Simulation summary

SevenNet-0 (machine-learned potential) run on Ta-Mo compound Ta4Mo3 (R3m, No. 160), (11-20) surface plane, 9.1 Å film finished: surface energy = 2.41 J/m2
r2SCAN meta-GGA run on Co-Ag-Al compound CoAg2Al2 (R3m, No. 160), (11-20) surface plane, 7.0 Å film finished: density of states within about 0.2 eV of the Fermi level = 0.387 states/eV per atom, spin polarisation near the Fermi level = -17.73 %, largest spin moment on one atom = 1.847 μB